DFT results

| crystal | system | theory | remark | excess specific resistance relative to the clean boundary [fΩ m²] | RA product [fΩ m²] | ⟨R⟩, average electron reflection probability [%] | G/A (Landauer) [×10¹⁵ S/m²] |
|---|---|---|---|---|---|---|---|
| interstitial C at the Σ3 (111)[1-10] symmetric tilt grain boundary in CsCl-type NiAl | 3.52 solutes per nm² of boundary | PBEsol + Landauer transport | the same calculation in r2SCAN missed its lab check on pure metals' clean boundaries; may not be converged | 0.082 | 0.761 | 45.2 | 0.5936 |